Q: What does HSE06+D3 give for Zn5SeS4 (space group I-4)?
A: The magnetization M is 0.00 Bohr magnetons per atom.

Q: What does DFT-r2SCAN give for Co4FeNi7 (space group P-1)?
A: The magnetization M is 1.28 Bohr magnetons per atom.

Q: What does HSEsol give for RbNb2PSe10 (space group Pc)?
A: The magnetization M is 0.00 Bohr magnetons per atom.

Task: estimate the DFT-HSE06 result for Ca5Nb4O15 (space group P-3c1).
Answer: magnetization M 0.00 Bohr magnetons per atom

Task: estimate the r2SCAN+rVV10 result for calcite-type cadmium(II) carbonate.
Answer: magnetization M 0.00 Bohr magnetons per atom

Task: estimate the DFT-r2SCAN result for Ca2Si2AsP3 (space group C2).
Answer: magnetization M 0.00 Bohr magnetons per atom

Task: estimate the rev-vdW-DF2 result for C3N6Tb2 (space group C2/m) (remark: 4f moments left out).
Answer: magnetization M 0.00 Bohr magnetons per atom

Task: estimate the DFT-HSE06 result for Cu2SiO3 (space group Cmc21).
Answer: magnetization M 0.00 Bohr magnetons per atom

Task: estimate the DFT-r2SCAN result for Ag2BInSe4 (space group I-4).
Answer: magnetization M 0.00 Bohr magnetons per atom

Task: estimate the DFT-r2SCAN result for CdAlAsSe (space group R3m).
Answer: magnetization M 0.00 Bohr magnetons per atom

Q: What does DFT-r2SCAN give for AsCuIn2S2 (space group I-4m2)?
A: The magnetization M is 0.00 Bohr magnetons per atom.

Q: What does rev-vdW-DF2 give for SbSiTe3 (space group R-3)?
A: The magnetization M is 0.00 Bohr magnetons per atom.